When BaB3P5 (#113) is calculated with DFT-PBEsol, the E_form is -0.43 eV atom⁻¹. When the (110) surface of Ba2Ca3Si2N6 (C2/c) is calculated with DFT-r2SCAN, the surface energy γ is 0.92 J/m2.